First-principles data

hexagonal SnHg2F6 (P-62m) was studied in r2SCAN, where its calculated density equals 7.270 g/cm³, its mean nearest-neighbour distance equals 2.134 Å, its lattice parameter a equals 5.173 Å, its c-axis lattice parameter equals 6.248 Å and its avg. NN distance at the Hg site (6 neighbors) equals 2.592 Å.
trigonal Zn3Sb2 (trizinc diantimonide) (P-3m1) was studied in r2SCAN, where its calculated density equals 6.595 g/cm³, its mean nearest-neighbour distance equals 2.763 Å, its lattice parameter a equals 4.214 Å, its c-axis lattice parameter equals 7.197 Å and its shortest Zn nearest-neighbor distance equals 2.725 Å. In the lab, Zn3Sb2 (orthorhombic) shows a density of 6.33 g/cm³.
Within PBEsol, orthorhombic PtGeF4 (Pmn2_1) is found to have a calculated density of 6.546 g/cm³, a mean nearest-neighbour distance of 1.943 Å, a lattice parameter a of 5.073 Å, a cell length b of 4.869 Å, a c-axis lattice parameter of 7.060 Å and an avg. NN distance at the Pt site (6 neighbors) of 2.210 Å.
monoclinic Cu2CdSnS2Se2 (C2) was studied in HSE06, where its calculated density equals 5.204 g/cm³, its mean nearest-neighbour distance equals 2.401 Å, its lattice parameter a equals 8.120 Å, its cell length b equals 11.23 Å, its c-axis lattice parameter equals 8.124 Å and its ∠(a, c) of the conventional cell equals 90.06 deg.
trigonal ordered AuGaSe1.75Te0.25 (P3m1) was studied in r2SCAN+D3(BJ), where its calculated density equals 7.063 g/cm³, its mean nearest-neighbour distance equals 2.490 Å, its lattice parameter a equals 4.084 Å, its c-axis lattice parameter equals 28.43 Å and its avg. NN distance at the Au site (4 neighbors) equals 2.454 Å.
Within r2SCAN, monoclinic K4Co7O16 (P2_1) is found to have a calculated density of 4.110 g/cm³, a mean nearest-neighbour distance of 1.906 Å, a cell length b of 9.354 Å, a ∠(a, c) of the conventional cell of 90.19 deg and a mean radius of the first coordination shell around the potassium site of 2.599 Å.
Nb6NiGa (Pm-3) was studied in r2SCAN, where its calculated density equals 8.527 g/cm³, its mean nearest-neighbour distance equals 2.581 Å, its lattice parameter a equals 5.112 Å and its avg. NN distance at the Nb site (14 neighbors) equals 2.970 Å.
MnPd2Co (I4/mmm) was studied in PBEsol, where its calculated density equals 10.16 g/cm³, its mean nearest-neighbour distance equals 2.650 Å, its lattice parameter a equals 3.801 Å, its c-axis lattice parameter equals 7.390 Å and its avg. NN distance at the Pd site (12 neighbors) equals 2.663 Å.